Q: What does r2SCAN give for rhombohedral Li₆CaPb₂O₆ in #148?
A: The electron density-of-states effective mass is 4.59 m_0, the electron effective mass in the lightest direction is 0.87 m_0, the heaviest principal electron mass is 2.88 m_0, the CB to CB+1 separation ΔE at the CBM k-point is 1.46 eV, the density of states effective mass of holes m_dh is 14.65 m_0 and the smallest principal effective mass of holes is 4.44 m_0.

Q: What does HSE06 give for MgTi5As2O16 in Cmmm?
A: The theoretical bandgap is 3.3 eV.

Q: What does r2SCAN+rVV10, at 0 K, by one route give for orthorhombic indium oxide hydroxide in #31?
A: The spontaneous polarization P_s is 13.9 μC cm⁻².

Q: What does r2SCAN+rVV10 give for orthorhombic cesium trichlorogermanate in #36?
A: The electron large-polaron effective mass is 1.110 m_0, the m_pol* (large hole polaron) is 0.308 m_0, the Fröhlich coupling constant for electrons is 3.02, the binding energy of the large electron polaron is 78.6 meV, the dimensionless Fröhlich parameter α (holes) is 1.88 and the large hole polaron binding energy is 48.2 meV.

Task: estimate the r2SCAN result for hexagonal zirconium(III) chloride in #193 (wavelength: 633, thickness: 10).
Answer: lowest of the three principal plasma energies 0.05 eV, photon-energy span of the optically clear window above the lowest-lying plasmon mode 2.43 eV, power reflection coefficient at 633 nm 36 %, LSPR quality factor −ε′/ε″ (λ = 633 nm) 0.00, CIE 1976 lightness (L*) 59 and colour coordinate a* 6

Q: What does BEEF-vdW against the same mixture give for tetragonal Zr₂CuSb₃ in #115 (compare: mixture)?
A: The ΔE vs. competing-phase mixture (BEEF-vdW) is 43 meV per atom.

Q: What does r2SCAN give for hexagonal HfPb₂ in #180?
A: The average volume per atom is 25 Å³ per atom.

Task: estimate the r2SCAN, harmonic result for hexagonal YbZnSn in #186 (element: Zn).
Answer: RMS displacement of Zn along one axis at 298 K (r2SCAN) 0.109 Å

Task: estimate the r2SCAN result for tetragonal TiTc₂Si₆ in #139.
Answer: E_form -0.4 eV atom⁻¹

Task: estimate the r2SCAN+rVV10 with independent particles and HSE06's gap result for BSeF in Amm2.
Answer: high-frequency dielectric constant ε_∞ in the independent-particle approximation 3.81, difference in optical absorption threshold between polarizations 2.03 eV, theoretical maximum solar cell efficiency for a film 500 nm thick 1.5 % and α at λ = 589 nm 0.00 per μm

Task: estimate the r2SCAN result for trigonal Ba₂AlSi₃ in #156.
Answer: ρ 4.01 g/cc, energy relative to competing phases 25 meV per atom, crystal binding energy relative to isolated atoms 4.05 eV atom⁻¹ and electronic DOS g(E_F) 0.34 per eV per atom

Task: estimate the r2SCAN, from the optical spectrum result for cubic Pd₂Te in #225.
Answer: free-carrier plasma frequency ω_p 6.18 eV